Simulation summary

Task: estimate the LAK on r2SCAN geometries result for a Ga atom (bonded to 4 O; 3.73 Å from the defect) at an O vacancy (charge 0; the missing O was bonded to 3 Ga; nearest metals Ga at 1.6 Å, Ga at 1.6 Å, Ga at 2.9 Å, Zn at 3.7 Å and Ga at 3.7 Å) in amorphous Ga-Zn oxide (Ga:Zn = 5:1) (remark: such values missed their lab check; a learned potential made the glass).
Answer: ⁷¹Ga QCC (C_Q) 10.5 MHz

Q: What does r2SCAN+rVV10 give for the etch step (*NH)2(*O)SiF + H2O(g) → (*NH)2SiF(OH) + *OH (H2O breaking the Si-O back bond) on a-Si₂N₂O slab carrying 1.7 NH₂, 3.4 OH and 3.4 NH per nm² of surface (at the Si initially coordinated to one F (1.59 Å), one O (1.64 Å) and two N (1.69, 1.71 Å), cleavage of its 1.64 Å bond, 1.18 nm² surface cell) (remark: one patch of a glass that a learned potential made; one site of one small amorphous model; the surface is metastable, as it has a lower form)?
A: The position of the slab's highest filled level prior to reaction, with the vacuum level set to zero is -5.53 eV, the E_LUMO (slab, before reaction, vs. vacuum) is -1.09 eV, the change in surface-normal dipole per cell at the TS vs. the pre-reaction surface (outward positive) is -0.04 e Å and the TS Hirshfeld charge (reacting Si atom) is 0.53 e.

Task: estimate the HSE result for the B–B complex (B_N–B_N) in h-BN (at the measured lattice, charge +1, spin 1/2, about Cs symmetry, nucleus: N with 3 B at 1.45 Å, 3.56 Å from the atom with the most spin, mean of 2 alike).
Answer: ¹⁴N HFC principal value Aii (lowest in magnitude) 1.06 MHz, nitrogen-14 hyperfine interaction tensor eigenvalue with the middle absolute value 1.07 MHz, A(¹⁴N) principal value (largest in magnitude) 6.02 MHz and core polarisation term of the ¹⁴N isotropic HFCC -1.53 MHz

Q: What does r²SCAN give for bulk Si (Fd-3m) containing S_Si defects at a site fraction of 0.781% (3.9×10²⁰ cm⁻³) (host at its undoped r2SCAN lattice constants, with an ordered array of neutral impurities) (remark: not checked against measurements)?
A: The computed strain-induced band-gap shift (dopant lattice strain only) is -0.001 eV.

Task: estimate the r²SCAN result for a near-interface V_O plus N for SiO₂ on Si(001) (interface model 3) (z = 0.4 Å into amorphous SiO₂, with z = 0 at interface 1) (remark: one site in one model; the defect moves or rebonds away from this site; its rebonding leaves an atom further out short of a bond; not checked against measurements).
Answer: energy required to remove the N atom to a free neutral atom at fixed defect charge 0 6.43 eV and binding energy Eb with respect to a free N atom (EF at the Si CBM, Eb > 0 if bound) 6.43 eV

Q: What does TASK give for a Si vacancy near the Si₂N₂O/Si(001) interface (0.9 Å into the Si from interface 2, at a site bonded to 1 N + 1 O + 2 Si) (remark: one site in one model; one charge is only metastable; a broken-symmetry spin state; the same calculation in HSE06 missed its lab check)?
A: The (+1/0) charge transition level above the Si VBM is -0.19 eV.

Task: estimate the r2SCAN on HSE06 geometries result for Be on C's site next to Be on C's site in C [Fd-3m] (charge +1, spin 1/2, about Cs symmetry, nucleus: C with 4 C at 1.54 to 1.56 Å, 2.46 Å from the atom with the most spin).
Answer: spin density integrated over the atom's Voronoi cell 0.025 electrons

Q: What does r2SCAN with HSE06 band edges + a polaron self-interaction correction give for a Li-for-Si substitution (Li_Si) in zircon-type ZrSiO₄ (remark: an unsure finite-size correction)?
A: The 0–0 transition energy for electron capture starting from charge state -2 is 4.26 eV, the lattice reorganization energy λ (e⁻ capture, initial q = -2) is 1.51 eV, the average phonon energy for electron capture in charge state -2 is 64 meV, the lower bound on the Huang–Rhys factor S for electron capture in charge state -2 is 23.4, the classical nonradiative multiphonon (NMP) barrier for electron capture in charge state -2 is 1.26 eV and the emission linewidth at 300 K for electron capture by the -2 charge state is 0.80 eV.

Q: What does PBEsol on r2SCAN+rVV10 geometries give for a short-circuited IrO₂(100)/Hf₀.₅Zr₀.₅O₂(001)/IrO₂(100) capacitor with a polar Pca2_1 film and O-terminated electrodes (8 cation planes thick, ordered alloy, rutile IrO2 strained to fit the film, abrupt single-domain model, polarization counted from cubic fluorite, with 1/2 O removed for each outermost cation at its top interface, at the bottom electrode) (remark: the same calculation in r2SCAN+rVV10 missed its lab check; an electrode reconstructed; includes any change in the interface's bonding)?
A: The ferroelectric modulation of the electron barrier height (polarisation away from minus towards the electrode) is 2.04 eV.

Q: What does r2SCAN+rVV10 give for a lone Ge ad-atom on Ir(100)?
A: The energy change for site exchange with a surface atom is 1.299 eV.

Task: estimate the HSE06 on r2SCAN+rVV10 geometries result for Mg/Mo co-substituted wurtzite GaN with cation-site fractions of 6.25% Mg and 2.08% Mo (zero pressure, single Ga₄₄Mg₃MoN₄₈ SQS realization, lowest switching path found with all atoms free to move independently, 48 f.u.) (remark: not checked against measurements).
Answer: activation barrier for ferroelectric switching 97.8 meV per formula unit

Task: estimate the HSE06 on r2SCAN geometries result for an In atom (bonded to 5 O at 2.07 to 2.25 Å) in amorphous In-Ga oxide (In:Ga = 2:1) (defect-free, quenched sample 4) (remark: such values missed their lab check, which had only other elements; a learned potential made the glass).
Answer: ¹¹⁵In quadrupolar coupling constant C_Q -285 MHz

Q: What does PBEsol on rescaled r2SCAN geometries give for a free-standing (112̄0) slab, 1.13 nm thick, of MoP [P6̄m2] (7-atomic-layer slab, ordered H adsorption on the top side at a coverage of 5.6 × 10¹⁴ atoms/cm², conduction along [0001] at 300 K) (remark: not checked against measurements; functionals differ widely on its moments; for the clean film: very sensitive to the Fermi level)?
A: The ballistic conductance relative to the clean film along the same crystal direction is 1.14.

Q: What does r2SCAN+rVV10 give for the band of the antisymmetric deformation of CH3 bonded to C (2 modes per cell) at the reacting site after the step O-H* + Ru(EtCp)(dmpd) → O-Ru(EtCp)* + Hdmpd (dmpd = 2,4-dimethylpentadienyl) on HfO₂(1̄11) (monoclinic, hydroxylated, terminal OH 2.3/nm², bridging OH 2.3/nm²) (1.3 nm² surface cell) (remark: such values missed their lab check in r2SCAN+rVV10; the product may have lower forms)?
A: The harmonic wavenumber of the lowest mode in the band is 1487 cm⁻¹ and the harmonic wave number of the uppermost mode in the band is 1494 cm⁻¹.

Task: estimate the PBEsol on r2SCAN geometries result for vacancy-mediated migration of Hf in Nb₄N₃ [I4/mmm] (substitutional on the Nb site, paired with a Nb vacancy, chemical potentials limited by the elemental phases or spontaneous vacancy formation, competing compounds neglected) (remark: the same calculation in r2SCAN missed its lab check; diffusion in real samples may be far faster).
Answer: activation energy for diffusion including vacancy formation in the niobium-rich limit 6.02 eV and activation energy for diffusion including vacancy formation in the nitrogen-rich limit 3.98 eV

Q: What does r²SCAN give for the F–Si complex (F_O–Si_Zr) in monoclinic ZrO₂ [P2₁/c] (net charge -1, at the O lattice position having 4 Zr atoms 2.15 to 2.27 Å away)?
A: The QTAIM charge of a single O atom 2.2 Å away from the defect centre is -1.46 e, the q_Bader(O) averaged over 2 atoms 2.5 Å from the defect center is -1.30 e, the QTAIM charge of a single O atom 2.6 Å away from the defect centre is -1.47 e, the QTAIM charge of a single Zr atom 2.9 Å away from the defect centre is 2.68 e, the QTAIM charge of a single Zr atom 3.0 Å away from the defect centre is 2.67 e and the QTAIM charge of a single O atom 3.0 Å away from the defect centre is -1.45 e.